Computed values

trigonal SrBeSbH (space group P3m1), (11-20) surface, 4.2 Å thick film by MS-PBEl -> theoretical Eg^dir 1.937 eV
monoclinic Mg2BN2Br (space group C2/c) by HSE06 hybrid DFT -> theoretical Eg^dir 5.099 eV
monoclinic ordered Cd0.4Zn0.6S (space group Cm) by r2SCAN meta-GGA -> theoretical Eg^dir 2.052 eV
monoclinic ordered MoSe0.5Te1.5 (space group P2/m) by HSE06 hybrid DFT -> theoretical Eg^dir 1.316 eV, directionally averaged hole effective mass (harmonic mean) 1.745 mₑ